Calculated properties

With DFT-r2SCAN, we obtain for LuSc5Ru4Al2 (I4/mmm, #139) a density of states N(E) averaged over approximately E_F ± 0.4 eV of 0.461 states/eV per atom and an enthalpy of mixing ΔH_mix from the P4/mmm end members Sc3Ru2Al and Lu3Ru2Al of -1.747 meV/atom.
With DFT (LDA), we obtain for CaScCu2Ga2 (P-3m1) a density of states N(E) averaged over approximately E_F ± 0.4 eV of 0.519 states/eV per atom.
Calculations on Bi substituting for Sb in FrPbSb (C2/m) (1 in 12) with DFT-HSE06 yield a density of states N(E) averaged over approximately E_F ± 0.4 eV of 0.140 states/eV per atom.
Calculations on Ba2Pt4NiGe3 (P-4m2) with DFT-r2SCAN yield a density of states N(E) averaged over approximately E_F ± 0.4 eV of 0.724 states/eV per atom.
With N12, we obtain for a Co-for-Si substitution (site 5 of 5) in Sn6Si5C (Cm, #8) (1/15 substitution) a density of states N(E) averaged over approximately E_F ± 0.4 eV of 0.184 states/eV per atom.
Calculations on an In-for-Ga substitution (4-fold site) in ordered CaIr2Ga1.5Al0.5 (P-4m2, #115) (1/12 substitution) with GAM yield a density of states N(E) averaged over approximately E_F ± 0.4 eV of 0.407 states/eV per atom.
Calculations on Sc7In (Fm-3m) with DFT-PBEsol yield a density of states N(E) averaged over approximately E_F ± 0.4 eV of 1.563 states/eV per atom.
With BEEF-vdW, we obtain for a neutral missing Rh atom (site 3 of 3) in Y4Rh3Pt (P4/mmm, #123) (calculated in a cell of 32 atoms) a density of states N(E) averaged over approximately E_F ± 0.4 eV of 0.521 states/eV per atom.
With MS-PBEl, we obtain for Ru6CuRhAl16 (C2/m, #12) a density of states N(E) averaged over approximately E_F ± 0.4 eV of 0.227 states/eV per atom.
Calculations on a neutral O self-interstitial in CuSO4 (P-42c, #112) (calculated in a cell of 24 atoms) with DFT-r2SCAN yield a density of states N(E) averaged over approximately E_F ± 0.4 eV of 0.030 states/eV per atom, a spin polarization around the Fermi energy of -77.85 %, a cell spin magnetic moment of 4 μB and a maximum spin magnetic moment on a single atom of 0.679 μB.
With DFT-PBEsol, we obtain for a Mg-for-Mn substitution in Hf2Mn3Fe (R-3m, #166) (1/12 substitution) a density of states N(E) averaged over approximately E_F ± 0.4 eV of 1.062 states/eV per atom, a spin polarization around the Fermi energy of 15.21 %, a cell spin magnetic moment of 10.93 μB and a maximum spin magnetic moment on a single atom of 1.484 μB.
Calculations on a Te-for-Sb substitution in ordered CaAuP0.5Sb0.5 (P3m1, #156) (1/9 substitution) with DFT-r2SCAN (remark: doubtful) yield a density of states N(E) averaged over approximately E_F ± 0.4 eV of 0.241 states/eV per atom.
Calculations on RhAg8 (I4/mmm, #139) with vdW-DF3-opt1 yield a density of states N(E) averaged over approximately E_F ± 0.4 eV of 0.470 states/eV per atom.
Calculations on a neutral missing Ru atom (13-fold site) in NbRu3Ge2 (P4/mmm, #123) (calculated in a cell of 24 atoms) with DFT (LDA) yield a density of states N(E) averaged over approximately E_F ± 0.4 eV of 0.645 states/eV per atom.
With optB88-vdW, we obtain for MgNiZn11 (P-1) a density of states N(E) averaged over approximately E_F ± 0.4 eV of 0.318 states/eV per atom.
With DFT-PBEsol, we obtain for neutral O at an interstitial site in W2TiMoTe8 (P-6m2, #187) (calculated in a cell of 36 atoms) a density of states N(E) averaged over approximately E_F ± 0.4 eV of 0.306 states/eV per atom.
Calculations on a Sn-for-Bi substitution in Sc4BiAs2 (P2_1/m, #11) (1/4 substitution) with optB88-vdW yield a density of states N(E) averaged over approximately E_F ± 0.4 eV of 0.667 states/eV per atom.
With DFT-r2SCAN, we obtain for Fe substituting for Mn in MgMnRh2 (P4/mmm) (1 in 8) a density of states N(E) averaged over approximately E_F ± 0.4 eV of 0.631 states/eV per atom, a spin polarization around the Fermi energy of -4.16 %, a cell spin magnetic moment of 0.841 μB and a maximum spin magnetic moment on a single atom of 3.968 μB.
Calculations on In3Se4 (P-43m) with optPBE-vdW yield a density of states N(E) averaged over approximately E_F ± 0.4 eV of 0.348 states/eV per atom.
Calculations on a Cu-for-Mn substitution in MnHg3Se4 (P-43m, #215) (1/4 substitution) with DFT-PBEsol yield a density of states N(E) averaged over approximately E_F ± 0.4 eV of 0.194 states/eV per atom, a spin polarization around the Fermi energy of 70.66 %, a cell spin magnetic moment of 13.97 μB and a maximum spin magnetic moment on a single atom of 4.023 μB.
With SCAN, we obtain for a neutral N vacancy (next to 3 Hf and 3 Nb) in HfNb2VN4 (P3m1) (32-atom cell) a density of states N(E) averaged over approximately E_F ± 0.4 eV of 0.371 states/eV per atom.
With r2SCAN+SOC, we obtain for Ta4NbW5 (Cmmm) a density of states N(E) averaged over approximately E_F ± 0.4 eV of 0.701 states/eV per atom.
With DFT-PBEsol, we obtain for Co3AgAl4 (Im-3m) a density of states N(E) averaged over approximately E_F ± 0.4 eV of 0.510 states/eV per atom, a spin polarization around the Fermi energy of 8.44 % and a maximum spin magnetic moment on a single atom of 0.449 μB.
With SCAN, we obtain for GaB5P6 (P3m1, #156) a density of states N(E) averaged over approximately E_F ± 0.4 eV of 0.072 states/eV per atom.